First-principles data

| crystal | symmetry | functional | volume per atom [Å³ per atom] |
|---|---|---|---|
| Al2TaNbO8 | I-4 | SevenNet-l3i5 (machine-learned potential) | 10 |